DFT results

Q: What does r2SCAN+rVV10 give for Ag(C4H4N2)(NO2) in C2/c?
A: The mean phonon frequency (Ag) is 87 cm-1, the mean phonon frequency (C) is 855 cm-1, the mean phonon frequency (O) is 393 cm-1, the mean phonon frequency (N) is 686 cm-1 and the mean phonon frequency (H) is 1686 cm-1.

Q: What does r2SCAN + SOC give for free carriers (electrons) in Ba2GaTaO6 in No. 225?
A: The Seebeck coefficient at 300 K (doping 1e+18 per cm³) is -648 μV/K, the Seebeck coefficient at 300 K (doping 1e+19 per cm³) is -451 μV/K, the Seebeck coefficient at 300 K (doping 1e+20 per cm³) is -262 μV/K and the Seebeck coefficient at 300 K (doping 1e+21 per cm³) is -120 μV/K.